According to DFT (r2SCAN), ordered WSi<sub>1.5</sub>Ge<sub>0.5</sub> (space group Amm2, no. 38) (uniaxial [100] strain of +2.4%) has a cell parameter a of 4.695 Å, a length of lattice vector b of 4.573 Å, a lattice constant c of 7.868 Å, a ρ of 10.31 g/cm3, an average nearest-neighbor distance of 2.595 Å and a shortest Ge–neighbor distance in the first coordination shell of 2.602 Å.
According to DFT (r2SCAN), Cs<sub>2</sub>Ag<sub>2</sub>HfSe<sub>4</sub> (cesium silver hafnium selenide) (space group C222, no. 21) has a polycrystalline transverse sound velocity of 1.512 km s⁻¹ and a θ<sub>D</sub> from elastic constants of 157.3 K.
At the DFT (r2SCAN) level, Rb2CdGeTe4 (space group I-42m) (on the lattice of Cs2CdGeTe4) shows a theoretical E<sub>g</sub> of 1.16 eV.
According to MACE-MPA-0+D3(BJ) (machine-learned potential), SnIBr<sub>2</sub> (space group C2/m, no. 12) (under biaxial strain of -3% in the (001) plane) has a mean atomic volume of 40.8 Å³ per atom.
According to hybrid DFT (HSE06), Rb<sub>3</sub>KCu<sub>2</sub>As<sub>2</sub> (rubidium potassium copper arsenide) (space group Pm, no. 6) (remark: doubtful) has a hole conductivity effective mass (directional harmonic mean) of 2.237 m₀.
According to DFT (r2SCAN), intermetallic Ag<sub>4</sub>NiIn<sub>3</sub> (space group P2/m, no. 10) has an average DOS within approximately ±0.2 eV of the Fermi level of 0.309 states/eV per atom.
According to revTPSS, intermetallic Ti<sub>2</sub>CrAg (space group P4/mmm, no. 123) has a formation energy per atom of -0.01 eV/atom.
According to DFT (PBEsol), Zr<sub>5</sub>As<sub>4</sub> (zirconium arsenide) (space group P6<sub>3</sub>/mcm, no. 193) has an average DOS within approximately ±0.4 eV of the Fermi level of 0.534 states/eV per atom.
According to DFT (r2SCAN), CsCl-type RhIn (under biaxial strain of +1% in the (110) plane) has a ρ of 10.85 g/cm3, an average nearest-neighbor distance of 2.768 Å, a shortest Rh–neighbor distance in the first coordination shell of 2.768 Å, a longest center-to-vertex distance in the Rh coordination polyhedron of 2.807 Å and a strain along the (110) plane normal of -1.135 %.
According to HSE03, neptunium tribromide (space group P6<sub>3</sub>/m, no. 176) (under biaxial strain of +1.6% in the (0001) plane) has a largest on-site spin moment of 3.969 μ_B, a strain energy of 1.290 meV atom⁻¹ and an average in-plane normal stress (+ tensile, − compressive) of 0.418 GPa.
According to r2SCAN+D3(BJ), Pt3TiTeSe7 (space group Cm) has a mean atomic volume of 22.6 Å³ per atom.
According to rev-vdW-DF2, CuSn<sub>2</sub>O<sub>3</sub> (copper tin oxide) (space group P4mm, no. 99) has a formation energy per atom of -1.13 eV/atom.
According to hybrid DFT (HSE06), Ag2AsOF5 (space group Imm2) (+1% biaxial strain in the (001) plane) has an onset of the high-absorption region (α ≥ 10/μm) of 6.946 eV, a power reflection coefficient at 589 nm of 3.296 %, a refractive index at 589 nm of 1.444, a 589 nm extinction coefficient of 0.000, a refractive index at 193 nm of 1.558 and a 193 nm extinction coefficient of 0.081.
According to DFT (PBEsol), YSc<sub>2</sub>InC (yttrium scandium indium carbide) (space group P4/mmm, no. 123) has an average DOS within approximately ±0.2 eV of the Fermi level of 0.221 states/eV per atom, a G<sub>Hill</sub> of 78.19 GPa, an isotropic Young's modulus in the Voigt–Reuss–Hill (VRH) scheme of 184.9 GPa, a second-order elastic constant C<sub>11</sub> of 204.3 GPa, a second-order elastic constant C<sub>12</sub> of 56.27 GPa and a second-order elastic constant C<sub>13</sub> of 33.74 GPa.
According to PET-OMat-S (machine-learned potential), Ni2Co3In3 (space group P-62m) has a second-order elastic constant C<sub>44</sub> of 37.18 GPa and a ν (Hill average) of 0.425.
According to hybrid DFT (HSE06), AlB<sub>4</sub>N<sub>5</sub> (space group I-4m2, no. 119) (under biaxial strain of -0.5% in the (100) plane) has a theoretical E<sub>g</sub> of 4.62 eV.